Within PET-OMat-S (machine-learned potential), Fe2Ni (Cmcm) (remark: without LO-TO splitting) is found to have a highest optical phonon frequency at Γ of 294 1/cm.